[HSE06 hybrid DFT] CdZn2In2O6 (R3m, no. 160): calculated band gap = 2.07 eV
[DFT (PBEsol)] trigonal BaSi2 (P-3m1), -2.4% uniaxial strain along [0001]: calculated band gap = 0.00 eV [experimental value: unstrained BaSi2 (phase not stated): band gap = 1.3 eV (indirect, approximate)]
[HSE06+D3] CuC2N3 (Cmcm), +2% biaxial strain in the (010) plane: calculated band gap = 3.86 eV
[LDA+U] Mg2CdZnTe4 (P-4m2, no. 115), (110) in-plane biaxial strain of +1%: calculated band gap = 1.41 eV
[AM05] InGa3As2Bi2 (Amm2): calculated band gap = 0.00 eV
[DFT (PBEsol)] Mg2ScNbO6 (C2/m, no. 12): calculated band gap = 2.63 eV
[HSE06 hybrid DFT] AgYO2 (P63/mmc, no. 194): calculated band gap = 2.66 eV
[GW (G0W0 from r²SCAN)] ZrS2 (R-3m), +1% biaxial strain in the (0001) plane, other dimensions held: calculated band gap = 1.99 eV [experimental value: ZrS2 (P-3m1): band gap = 1.68 eV (n-type)]
[SOGGA11] Rh2AgCu3 (P4/mmm, no. 123): calculated band gap = 0.00 eV
[HSE06 hybrid DFT] BeMg3TeS3 (Cm, no. 8): calculated band gap = 2.41 eV
[r²SCAN+SOC] CdSnPAs (R3m): calculated band gap = 0.00 eV
[HSE06 hybrid DFT] Al3NP2 (Imm2, no. 44): calculated band gap = 1.09 eV
[DFT-LDA] TiMoAlN (P-6m2, no. 187): calculated band gap = 0.00 eV
[DFT (PBEsol)] CdHg2ZnTe4 (P-4m2, no. 115), (110) in-plane biaxial strain of -2%: calculated band gap = 0.00 eV
[r²SCAN0] In2Ga3AlNP5 (Cm, no. 8): calculated band gap = 1.33 eV
[HSE06 hybrid DFT] Al2Ga2As3Sb (Amm2, no. 38): calculated band gap = 1.11 eV